Simulation summary

Calculations on LiBaN [P63/mmc] with DFT (r2SCAN) yield a strain ε of the best symmetry-retaining coincidence lattice with Si(111) of 0.5 %, a smallest commensurate supercell area on Si(111) with at most 2% strain of 13 Å², an in-plane strain for the best simple symmetry-conserving match to the silicon (111) substrate of 0.5 % and a lattice mismatch strain with Si(111) at the best simple match of 0.5 %.